Computed values

PET-OMAD-S (machine-learned potential) run on PtAu15 [P-6m2, hexagonal], neutral gold monovacancy (V_Au) (site 3 of 5), in the gold-rich limit, using a cell of 32 atoms finished: formation energy = 0.75 eV
HSE run on HfWRuC [P-6m2, hexagonal], neutral tungsten monovacancy (V_W), 32-atom cell, μi = μi(pure element) (remark: doubtful: it includes the strain energy of another functional's geometry) finished: formation energy = 3.97 eV
GGA-PBEsol run on TaIrCoAl [P4mm, tetragonal], neutral cobalt antisite on the tantalum site (Co_Ta), 32-atom cell, μi = μi(pure element) finished: formation energy = 0.57 eV
r²SCAN run on SrBi2ZrO6 [R3, rhombohedral], neutral strontium monovacancy (V_Sr), 40-atom cell, μi = μi(pure element) finished: formation energy = 6.10 eV